First-principles data

1. tetragonal Co2 In1 U2 (P4/mbm, tetragonal), Zn_In center, doped with 25% zinc: SG4 density of states within about 0.4 eV of the Fermi level 1.805 states/eV per atom
2. Sc2Ni6B (Fm-3m): PET-OMat-S (machine-learned potential) (remark: doubtful: the cell is unstable against strain in DFT) bulk modulus 162 GPa
3. trigonal C3 Si2 W1 (P3m1, trigonal), neutral v_C center (next to 3 Si and 1 W), 24-atom cell, μ_i = μ_i(pure element): TM formation energy 1.74 eV
4. Cl3 Co1 K1, (10-10) film, slab thickness of about 12 Å, surface indexed in the ordered cell: DFT (r2SCAN) largest spin moment on one atom 2.612 μB
5. tetragonal Mo1 Sn5(100) (I4/mcm, tetragonal), 3.6 Å thick film: HSEsol (remark: doubtful: it includes the strain energy of another functional's geometry) surface energy 1.02 J/m2
6. hexagonal Ba4 Cu1 Ir1 Zn2(11-20) (P-6m2, hexagonal), 6.6 Å thick film: DFT (r2SCAN) mean distance to the nearest neighbour 2.824 Å, distance between the film's outermost nuclei 4.709 Å, shortest distance between two atoms 2.416 Å
7. monoclinic Au2 Cr1 Pd3 (P2/m, monoclinic), Ag_Pd center (next to 6 Au, 2 Cr and 4 Pd), site fraction 1/12: DFT (PBEsol) lattice constant a 3.955 Å, lattice constant b 3.873 Å, lattice constant c 6.294 Å, mean distance from the doped site to its 12 nearest neighbours 2.812 Å, change in volume per atom 0.691 %
8. trigonal Ge2 La1 Pt2 Sc1(10-10) (P-3m1, trigonal), 11.3 Å thick film: DFT (PBEsol) calculated band gap 0.00 eV
9. KNaAsH (P3m1): DFT (PBEsol) bulk modulus 17 GPa
10. orthorhombic Al2 Ca3 Si2(010) (Immm, orthorhombic), 4.5 Å thick film: hybrid DFT (HSE06) work function 2.77 eV
11. monoclinic Pt2 Sb3 Sn1 (Pm, monoclinic): DFT (r2SCAN) formation energy -0.51 eV/atom
12. Ca2Au2PSb (P3m1), (11-20) surface, 8.9 Å film: rev-vdW-DF2 electron affinity 3.46 eV
13. K1 Tl1, (11-20) film, thickness ≈ 11 Å, Hg substituted for the outermost Tl: hybrid DFT (HSE06) calculated band gap 0.00 eV
14. cubic As1 Rh1 Te1 (P213, cubic): hybrid DFT (HSE06) bulk modulus 137 GPa
15. 2H-tin disulfide, neutral S_Sn center, 27-atom host supercell, S-rich regime: rev-vdW-DF2 formation energy 1.13 eV
16. orthorhombic C2 Tc1 U1(001) (Pnma, orthorhombic), 11.0 Å thick film: optPBE-vdW (remark: doubtful: it includes the strain energy of another functional's geometry) surface energy 2.76 J/m2
17. trigonal Pd3 Se2 Te8 Ti2 (P3m1, trigonal): r²SCAN+rVV10+SOC density of states within about 0.4 eV of the Fermi level 0.569 states/eV per atom
18. tetragonal Cu4 Ni1 Pt4(001) (I4/mmm, tetragonal), 7.3 Å thick film: DFT (PBEsol) calculated band gap 0.00 eV
19. trigonal Mn4 Ti1 Zr1(10-10) (P-3m1, trigonal), 8.3 Å thick film: DFT (r2SCAN) work function 3.61 eV
20. Ni5Si, (010) film, about 11 Å thick: DFT (PBEsol) net magnetic moment 0.18 μB/atom
21. monoclinic Au4 Cu5 Zn1(010) (C2/m, monoclinic), 7.7 Å thick film: hybrid DFT (HSE06) calculated band gap 0.00 eV
22. Ti3VPd8 (C2/m): SevenNet-0 (machine-learned potential) volume 15.3 Å³/atom
23. orthorhombic B1 Ga1 P2 (Pmc21, orthorhombic), Hg_Ga center, site fraction 1/8: hybrid DFT (HSE06) calculated widest gap near the Fermi level 0.405 eV, calculated gap between filled and empty levels 0.000 eV
24. tetragonal Np2 Se5(001) (P42/nmc, tetragonal), 10.3 Å thick film: rVV10 (remark: doubtful: the k-mesh, or the interpolation on it, may be too coarse) largest spin moment on one atom 3.302 μB
25. LaAl2Si2 (I4/mmm), neutral Al vacancy, 45-atom cell: r²SCAN+SOC density of states within about 0.4 eV of the Fermi level 0.417 states/eV per atom
26. InGa2As3 (C2221), Si substituting for Ga (site 1 of 2), 1 in 8: DFT (r2SCAN) lattice constant a 5.864 Å, lattice constant b 17.23 Å, lattice constant c 5.849 Å, mean distance from the doped site to its 4 nearest neighbours 2.424 Å, change in volume per atom 0.371 %
27. tetragonal Co1 Ir1 Ta4 (P4/mcc, tetragonal), neutral v_Co center, cell size N_atoms = 24: DFT (PBEsol) density of states within about 0.4 eV of the Fermi level 0.923 states/eV per atom
28. tetragonal Ti1 Y8(100) (I4/mmm, tetragonal), 10.4 Å thick film: DFT (LDA) density of states within about 0.2 eV of the Fermi level 1.958 states/eV per atom
29. tetragonal As1 Ni5 Zn2(100) (I4/mmm, tetragonal), 5.4 Å thick film: DFT (LDA) calculated band gap 0.00 eV
30. monoclinic Al4 Cr1 Pt2 (C2/m, monoclinic), Si_Al center (11-fold site), site fraction 1/24: DFT (PBEsol) (remark: doubtful) net spin moment of the cell 0.168 μB
31. tetragonal Cr1 Rh1(110) (P4/mmm, tetragonal), 7.4 Å thick film: PBEsol+DMFT (remark: doubtful: the result may owe much to the strain of another method's geometry) largest lasting moment of a d shell in the paramagnet 4.211 μB, largest instantaneous moment of a d shell 4.324 μB
32. trigonal Cl6 Ge1 Sc1 Tl1(11-20) (P312, trigonal), 10.0 Å thick film: hybrid DFT (HSE06) ionization energy 7.29 eV